Crystal; Symmetry; Method; Largest long-lived d-shell local moment in the paramagnetic state [μ_B]; Largest instantaneous d-shell moment m_inst [μ_B]; m*/m_band
Co2CuAl; Fm-3m; PBEsol+DMFT; 0.424; 1.430; 1.718